Computed values

1. LaGaSe2 (Pmc21, no. 26), (010) surface, 11.6 Å thin film: r2SCAN meta-GGA ionization potential 3.44 eV
2. Hg2ZnSe3 (P3m1, no. 156): Stillinger-Weber (force field) volume 26.2 Å³ per atom
3. Ti2WSi2, slab model of the (101) surface, ≈11-Å-thick layer with the outermost Ti substituted by Nb, indices in the ordered crystal's lattice basis: HSE06 hybrid DFT density of states within about 0.2 eV of the Fermi level 0.310 states/eV per atom
4. ordered Sn0.1Si0.4Ge0.5 (R3m, no. 160), neutral lithium interstitial (Li_i), 30-atom host supercell: HSE06 hybrid DFT (remark: doubtful) density of states within about 0.4 eV of the Fermi level 0.185 states/eV per atom
5. BaMgZn2Al2 (P-3m1), neutral Mg vacancy, 24-atom cell: r2SCAN+D3(BJ)+SOC density of states within about 0.4 eV of the Fermi level 0.425 states/eV per atom
6. V8Ir (I4/mmm, no. 139), (110) surface, 12.6 Å thin film: HSE06 hybrid DFT calculated band gap 0.00 eV
7. Ga7AlAsSb7 (R3m, no. 160), neutral aluminum-on-antimony antisite defect (Al_Sb) (site 7 of 7), 48-atom host supercell: r2SCANh (remark: doubtful) net spin moment of the cell 0.500 μB, largest spin moment on one atom 0.027 μB
8. RbAcIn2Br6 (R3, no. 146), thallium atom occupying an indium lattice site (Tl_In) (site 1 of 2), substituted fraction x = 1/6: HSE06 hybrid DFT (remark: doubtful: it includes the strain energy of another functional's geometry) substitution energy -0.49 eV